Simulation summary

Formula  Symmetry  Case  Theory  Remark  Largest local spin magnetic moment μ_spin [μ_B]
Cl₁₂NiTa₂  P1̄  -  DFT-HSE06  -  1.700
CdFeC2O6  R-3  spins alternating (10-11) planes  DFT-r2SCAN  -  3.551
Br₃Np  P6₃/m  -  DFT-r2SCAN  -  3.978
Co₅Ge₃Ni  P6₃/mcm  under 6 GPa  LDA (VWN)  doubtful: the smearing may have much effect on the result  0.000
LaIrSbO6  P-31m  -  DFT-HSE06  -  0.607
Mn₆S₄SeTe  Cm  +1.5% [001] uniaxial strain  DFT-r2SCAN  not the ground state  4.532
ClCr₂ISe₂  Pmm2  -  rev-vdW-DF2  -  2.991
Mn₃P  P6₃22  -  DFT-HSE06  not the ground state  3.190
Br₆CsOs  R3̄m  under 1 GPa  DFT-PBEsol  -  1.794
Al₂CrS₄  P1̄  -  DFT-HSE06  -  3.494
Cr₃N₆NbZr₂  P3m1  -  DFT-HSE06  -  2.723
Y3TiO6  R3  -  MS1  -  0.847